DFT results

the Σ13 (320)[001] symmetric tilt grain boundary in β-Sn was studied in r2SCAN meta-GGA (remark: r2SCAN puts another bulk phase lower; may depend on the cell's size), where its radius of the largest interstitial hole, to the nearest nucleus equals 2.58 Å.
Within r2SCAN meta-GGA, the asymmetric 27.8° grain boundary (2 -8 7)/(-10 4 1) (Σ13) in fluorite NiSi2 is found to have a radius of the largest interstitial hole, to the nearest nucleus of 2.41 Å.
the Σ5(430)/(100)[001] asymmetric tilt GB in fcc Cu was studied in r2SCAN meta-GGA, where its radius of the largest interstitial hole, to the nearest nucleus equals 1.98 Å.
the asymmetric 60° grain boundary (0 -1 3)/(3 -2 3) in D023 Al3Zr was studied in r2SCAN meta-GGA, where its radius of the largest interstitial hole, to the nearest nucleus equals 2.37 Å.
Within r2SCAN meta-GGA, the asymmetric 48.9° grain boundary (1 -4 0)/(-10 -2 7) (Σ51) in L12 Al3Sc is found to have a radius of the largest interstitial hole, to the nearest nucleus of 2.42 Å.
Within r2SCAN meta-GGA, the Σ25 (430)[001] symmetric tilt grain boundary in CsCl-type IrAl (remark: a lower structure may exist; may depend on the cell's size) is found to have a radius of the largest interstitial hole, to the nearest nucleus of 2.21 Å.
the Σ11 (332)[1-10] symmetric tilt grain boundary in rock-salt TaC was studied in r2SCAN meta-GGA (remark: a lower structure may exist), where its radius of the largest interstitial hole, to the nearest nucleus equals 2.06 Å.
Within r2SCAN meta-GGA, the 8.9°[111] (0 1 $\bar{1}$)/(1 5 $\bar{6}$) ATGB in fcc Rh (remark: a lower structure may exist) is found to have a radius of the largest interstitial hole, to the nearest nucleus of 2.07 Å.
the Σ57 (445)[1-10] symmetric tilt grain boundary in bcc W was studied in r2SCAN meta-GGA, where its radius of the largest interstitial hole, to the nearest nucleus equals 2.22 Å.
the (-112) twin boundary in monoclinic ZrO2 was studied in r2SCAN meta-GGA (remark: a lower structure may exist; may depend on the cell's size), where its radius of the largest interstitial hole, to the nearest nucleus equals 2.26 Å.
Within r2SCAN meta-GGA, the asymmetric 45° ($\bar{3}$ 0 $\bar{1}$)/(5 $\bar{3}$ 4) GB in C11b-MoSi$_{2}$ is found to have a radius of the largest interstitial hole, to the nearest nucleus of 2.31 Å.
Within r2SCAN meta-GGA, the Σ27 (115)[1-10] symmetric tilt grain boundary in rock-salt TiN is found to have a radius of the largest interstitial hole, to the nearest nucleus of 2.54 Å.